| compound | symmetry | case | theory | result |
|---|---|---|---|---|
| RbC3O3 (dirubidium rhodizonate) | C2/m, no. 12 | neutral C_i, cell size N_atoms = 28 | LMBJ | theoretical energy of the lowest unoccupied state relative to the highest occupied state 0.764 eV |
| AgIn5 | - | (110) slab, ~9 Å thick, outermost In replaced by Cd | GGA-PBEsol | workfunction 4.13 eV |